According to r²SCAN+rVV10, Al3B5N5As3 (space group P3m1, trigonal) has a ΔHf of -0.2 eV atom⁻¹.

According to GFN1-xTB (tight binding), GeSi10C5 (space group P3m1, trigonal) (at 4 GPa) has an average DOS within approximately ±0.4 eV of the Fermi level of 0.263 states/eV per atom.

At the PBE0@PBE level, layered hexagonal MgMoN2 ((0001)-plane biaxial strain: +3%) shows a calculated band gap of 1.4 eV.

According to SCAN, BaCaMo2O8 (space group I-4) (remark: doubtful: it includes the strain energy of another functional's geometry) has a ΔHf of -2.8 eV atom⁻¹.

At the SevenNet-l3i5 (machine-learned potential) level, the yttrium indium iridium oxide YInIr2O7 (space group Imma, orthorhombic) shows a V/N of 12 Å^3/atom.

At the GGA-PBEsol level, MoWTiHf2N5 (space group Imm2) shows an average DOS within approximately ±0.2 eV of the Fermi level of 0.361 states/eV per atom.

According to HSE06, intermetallic WNiCoCu (space group F-43m, cubic) has a calculated band gap of 0.0 eV.

According to r²SCAN+D3(BJ)-ATM+SOC, C12H10N2Te2 (space group P1, triclinic) (remark: doubtful: the cell isn't fully relaxed) has a calculated band gap of 1.8 eV.

According to r²SCAN+rVV10, CuMn2InS4 (space group I-42m) has a highest spin magnetic moment among all atomic sites of 4.303 Bohr magnetons.

At the MACE-MPA-0 (machine-learned potential) level, the manganese oxide MnO (space group R-3m, rhombohedral) (-3.6% biaxial strain parallel to (0001), zero out-of-plane strain) shows a highest Γ-point phonon frequency of the simulation cell of 479.5 1/cm.

According to r²SCAN+D3(BJ), SiSe2 (space group P-3m1, trigonal) (remark: doubtful: two programs disagree under rev-vdW-DF2) has a lattice parameter c of 6.155 Å.

According to rev-vdW-DF2, CN6O (space group Pnma) (+0.75% biaxial strain in the (001) plane) (remark: doubtful) has a conduction-band effective mass of 3.22 m_0.

According to mBEEF, T′-La2CuO4 (space group I4/mmm) (+1.8% shear strain between [001] and [110]) has a calculated band gap of 0.0 eV.

According to r²SCAN+D3(BJ), Al4Se4BrClI2 (space group P1, triclinic) has a V/N of 30 Å^3/atom.

According to GW (G₀W₀@PBE), the gallium aluminum arsenide Ga2AlAs3 (space group I-4m2, tetragonal) ((001)-plane biaxial strain: +2.4%) has a calculated lowest direct bandgap of 1.309 eV.

At the PET-MAD-S 1.6+D3(BJ) (machine-learned potential) level, YHCl2 (space group P6_3/mmc, hexagonal) (-0.5% uniaxial deformation along [1-100]) shows a V/N of 20 Å^3/atom.

At the SevenNet-0 (machine-learned potential) level, CsH3Cu2S2O10 (space group C2/m, monoclinic) (remark: without LO-TO splitting) shows a highest phonon wavenumber at q = 0 (without LO–TO splitting) of 3655 1/cm.

According to revM06, the neptunium chloride NpCl3 (space group P6_3/m, hexagonal) has a calculated band gap of 5.3 eV.

At the MACE-MPA-0 (machine-learned potential) level, intermetallic HfPt3 (space group Pm-3m, cubic) (in the CrPt3 lattice) shows an incompressibility of 362 GPa.

At the LDA level, the mercury fluoride HgF (space group I4/mmm, tetragonal) (at 0.5 GPa) shows a calculated lowest direct bandgap of 2.520 eV.

At the LDA+U level, the bismuth chromium chloride BiCrCl6 (space group C2, monoclinic) (↑↑↓ spin order) shows a magnetization M of 0.1 μ_B/atom.

According to MACE-MPA-0 (machine-learned potential), Nb5Mo (space group P4/mmm) has a wavenumber of the lowest-lying optical phonon at the Brillouin zone centre (negative if imaginary) of 52.38 1/cm.

According to PET-OMat-S (machine-learned potential), the copper manganese zirconium sulfide CuMnZrS4 (space group Imma, orthorhombic) has an incompressibility of 59 GPa.

According to WC, intermetallic Al4Ni3Ag (space group P-4m2, tetragonal) (+1.6% uniaxial deformation along [001]) has a calculated band gap of 0.0 eV.